DFT results

According to HSE, a Fe-for-B substitution (Fe(B)) in BN (space group No. 216) (charge -1, spin 2, about D2d symmetry, nucleus: N with 4 B at 1.56 to 1.59 Å, 3.0 Å from the atom with the most spin, mean of 8 alike) has an isotropic part of the nitrogen-14 hyperfine tensor of 0.36 MHz, a nitrogen-14 anisotropic hyperfine parameter (A∥ − a)/2 of 0.21 MHz, a ¹⁴N nuclear quadrupole coupling constant of -0.19 MHz, an EFG asymmetry parameter η of 0.80, a Voronoi spin population of the atom of 0.005 electrons and a s-orbital spin population in the atom's PAW sphere of 0.001 electrons.

According to HSE06 ΔSCF on r2SCAN+rVV10 geometries, a C atom (in C2H6GaO; bonded to 2 H, C and Ga) of the adsorbed product of the step O-GaEt2* + H2O → O-GaEt(OH)* + C2H6 (earlier: GaEt3 binds at O-H and loses Et as C2H6) on hydroxylated rutile SnO2(110) with 4.7 terminal and 4.7 bridging OH per nm² (surface concentration Γ = 0.78 nm⁻²) (remark: its lab check passed, but had no case like this; the product may have lower forms) has a C 1s core ionization energy (relative to the vacuum level of the surface with no adsorbate, calibrated using one experimental peak) of 289.32 eV.

According to GGA-PBEsol, vacancy-compensated In-doped Pca2₁ HfO2, In on 6.25% of cation sites and vacancies on 1.56% of O sites (biaxially strained (0%) (001) film, single Hf30In2O63 SQS, coherent polarization reversal by exchange of the polar and nonpolar spacer layers) (remark: not checked against measurements) has an activation barrier for ferroelectric switching of 65.3 meV per formula unit, a ΔE(reversed − initial), same dopant site occupancy of 8.8 meV per formula unit and a switched charge density along c divided by two (Ps) of 50.7 μC/cm2.

According to ωB97X-D3(BJ), the gas-phase reaction MoCp2 + Si(NH2)(OSiH3)3 → MoH(NHSi(OSiH3)3)Cp2 (second reactant: a molecular model of an amino group on oxide; surface modeled: silicon oxynitride) has a Mo Hirshfeld charge (product) of 0.49 e.